First-principles data

Zr4S5Se3 (Pm) by HSE06+D3(BJ) => conduction-band effective mass 0.61 m₀
Cs4Sr4P2BiAs (I4mm) by DFT-r2SCAN => conduction-band effective mass 0.24 m₀
LiNbOsGe (F-43m) by N12 => conduction-band effective mass 0.35 m₀
Ca4TaNbN6 (C2) by DFT-PBEsol => conduction-band effective mass 0.49 m₀